DFT results

We ran WC on Pt at the Ni position (Pt_{Ni}) (next to 12 Ni) in ZnNi7 in Fm-3m, #225 (1 in 28) and found that its N(E) within ~0.4 eV of E_F is 1.288 states/eV per atom, its DOS spin polarization near E_F is -43.77 % and its maximum atom-resolved spin moment is 0.542 μ_B.

We ran HSE06 on Ge substituting for In (next to 3 As, 2 In and 1 Sb) in In3AsSb2 in P1 (1 in 18) (remark: doubtful: it includes the strain energy of another functional's geometry) and found that its substitutional energy is 0.56 eV.

When Ga7Zn2Ca2Sr in R-3m, #166 is calculated with PET-OMat-S (machine-learned potential), the Debye temperature from elastic constants is 279.3 K.

When a neutral H interstitial in Nb14MoIn in P4/mmm (32-atom cell, from the pure elements) is calculated with r2SCAN+SOC (remark: doubtful: it includes the strain energy of another functional's geometry), the E_form is -0.46 eV.